r2SCAN gives YLaCa [I4mm, tetragonal] a volume per atom of 38.2 Å^3/atom.
r2SCAN+rVV10 gives C<sub>10</sub>H<sub>10</sub>Cl<sub>2</sub>N<sub>2</sub> [P-1, triclinic] an elastic tensor component C<sub>24</sub> of -1.9 GPa, an elastic tensor component C<sub>25</sub> of -1.0 GPa, an elastic tensor component C<sub>26</sub> of -1.3 GPa, an elastic tensor component C<sub>34</sub> of -1.4 GPa, an elastic tensor component C<sub>35</sub> of 0.6 GPa and an elastic tensor component C<sub>36</sub> of 1.3 GPa.
r2SCAN+rVV10 gives Sn<sub>4</sub>GeS<sub>6</sub> [Cc, monoclinic] a ⟨V<sub>Bader</sub>⟩(Sn) of 27.0 Å^3, a ⟨V<sub>Bader</sub>⟩(Ge) of 12.4 Å^3 and a ⟨V<sub>Bader</sub>⟩(S) of 30.5 Å^3.
r2SCAN gives CaZrFe2Si2C [Cm] a density of electronic states at ε<sub>F</sub> of 0.37 per eV per atom.
r2SCAN gives Ga<sub>4</sub>Sc [Imma, orthorhombic] a lightness (L*) of 88, an a* of 0.00, a colour coordinate b* of 1 and a chroma in the CIE L*a*b* colour space of 2.
r2SCAN predicts that Sc6AlSn2 [P-62m] has an aluminum electric field gradient (V<sub>zz</sub>) of -1.79 ×10²¹ V/m², a η of the EFG at Al of 0.00, an Al quadrupolar coupling magnitude of 6.35 MHz, a max. NQR freq. (Al) of 1.90 MHz, a tin electric field gradient (V<sub>zz</sub>) of 7.23 ×10²¹ V/m² and a η of the EFG at Sn of 0.00.
r2SCAN+rVV10 gives C<sub>24</sub>H<sub>12</sub>B<sub>2</sub>N<sub>4</sub>S<sub>4</sub> [P-1, triclinic] a distance between the nearest carbon and hydrogen atoms of 1.08 angstrom, a distance between the nearest carbon and nitrogen atoms of 1.16 angstrom, a nearest-neighbour C–C distance of 1.35 angstrom, a nearest-neighbour B–B distance of 1.67 angstrom and a distance between the nearest carbon and sulfur atoms of 1.75 angstrom.
r2SCAN+rVV10 gives Bi3Te2Se2 [C2/m] a ħω_p of 2.78 eV, a r.m.s. Fermi speed of 5.34 ×10⁵ m/s, a ρ<sub>0</sub> × λ of 36.0 ×10⁻¹⁶ Ω m², a lowest plasma frequency ω<sub>p</sub> of 1.58 eV, a largest intraband plasma frequency of 3.38 eV and a product of bulk resistivity and mean free path (ρ<sub>0λ</sub>) along the optimal axis of 25.3 ×10⁻¹⁶ Ω m².
r2SCAN gives Ni<sub>8</sub>Zr<sub>3</sub>Sc [R3m, rhombohedral] an absorption cross section per particle volume (C<sub>abs</sub>/V) for a small sphere immersed in water, 400 to 700 nm of 14 μm²/μm³ and an absorption cross section per particle volume (C<sub>abs</sub>/V) for a small sphere immersed in water, 700 to 1350 nm of 2.9 μm²/μm³.
r2SCAN gives InScZnF<sub>6</sub> [P312, trigonal] a modulus of rigidity (G) of 11.6 GPa, a modulus of elasticity in tension of 31.4 GPa, a Poisson's ratio σ of 0.36, a density of 3.72 g/cm3, a B of 31.2 GPa and an elastic anisotropy (universal index) of 1.3.
r2SCAN predicts that InBa<sub>2</sub> [Pnma, orthorhombic] has a Ba 5d PDOS at E<sub>F</sub> (states/eV/Ba atom) of 0.84, an In 5s PDOS at E<sub>F</sub> (states/eV/In atom) of 0.025 and an In 5p PDOS at E<sub>F</sub> (states/eV/In atom) of 1.84.
r2SCAN+rVV10 gives C<sub>7</sub>H<sub>4</sub>Ag<sub>2</sub>O<sub>6</sub>S [C2/c, monoclinic] a ΔE<sub>f</sub> of -0.52 eV/atom.